Calculated properties

At the PET-MAD-S 1.6 (machine-learned potential) level, RhIr3 (space group Cmmm) shows a formation energy of -0.01 eV atom⁻¹.
According to DFT (PBEsol), monoclinic Ca2MoO5 (space group C2) has a formation energy of -2.66 eV atom⁻¹.
According to r2SCAN meta-GGA, Rb2PI5 (space group I4mm) has a formation energy of -1.03 eV atom⁻¹.
According to r2SCAN+rVV10, NaInI4 (space group I-4) has a formation energy of -1.12 eV atom⁻¹.
At the DFT (PBEsol) level, rhombohedral MgCdZn2O4 (space group R3m) shows a formation energy of -1.61 eV atom⁻¹.
At the PET-OMAD-S (machine-learned potential) level, monoclinic YScIn2N4 (space group Cm) shows a formation energy of -0.88 eV atom⁻¹.
At the DFT (PBEsol) level, orthorhombic yttrium hypocarbide (space group Cmcm) shows a formation energy of -0.24 eV atom⁻¹.
According to DFT (PBEsol), tetragonal Au4Ga3 (space group I4/mmm) has a formation energy of -0.18 eV atom⁻¹.
According to DFT-LDA, orthorhombic Ge2Sb2O (space group Cmc21) (remark: doubtful: it relaxed to a cell whose proportions differ from the given one's by over 8%) has a formation energy of -0.31 eV atom⁻¹.
At the r2SCAN+rVV10 level, trigonal SrPbSO6 (space group P312) shows a formation energy of -1.51 eV atom⁻¹.
According to mBEEF, orthorhombic Ca2Mn4N2AsP (space group Amm2) (remark: not the ground state; doubtful: it includes the strain energy of another functional's geometry) has a formation energy of -0.61 eV atom⁻¹.
At the PET-OMAD-S (machine-learned potential) level, monoclinic C2H3CuClN (space group P21/m) (remark: doubtful: it includes the strain energy of another functional's geometry) shows a formation energy of -0.07 eV atom⁻¹.
At the SCAN level, orthorhombic GePb3C3Sn (space group Pmm2) (remark: doubtful: it includes the strain energy of another functional's geometry) shows a formation energy of 1.16 eV atom⁻¹.
At the DFT-LDA level, RbGaPH (space group P3m1) shows a formation energy of -0.48 eV atom⁻¹.
According to DFT-LDA, hexagonal AuIrO2 (space group P63/mmc) has a formation energy of -0.52 eV atom⁻¹.
According to PET-OMAD-S (machine-learned potential), cubic ZrCu2Ga (space group Fm-3m) has a formation energy of -0.34 eV atom⁻¹.
At the r2SCAN-L level, cubic IrRhCuSi (space group F-43m) shows a formation energy of -0.38 eV atom⁻¹.
At the r2SCAN+D3(BJ) level, tetragonal La4SnSe2S (space group I4/mmm) shows a formation energy of -2.01 eV atom⁻¹.
According to DFT (PBEsol), monoclinic ZnY2F8 (space group C2/m) has a formation energy of -3.61 eV atom⁻¹.
According to GAM, monoclinic Sn5SSe4 (space group C2/m) has a formation energy of -0.30 eV atom⁻¹.
At the r2SCAN+D3(BJ)-ATM level, triclinic Al4S4BrClI2 (space group P1) shows a formation energy of -1.30 eV atom⁻¹.
According to WC, VRh (space group Cmmm) has a formation energy of -0.39 eV atom⁻¹.
According to DFT (PBEsol), monoclinic W3SiGe5 (space group C2) has a formation energy of 0.00 eV atom⁻¹.
According to rev-vdW-DF2, tetragonal Rb2TaSCl5 (space group I4mm) has a formation energy of -1.85 eV atom⁻¹.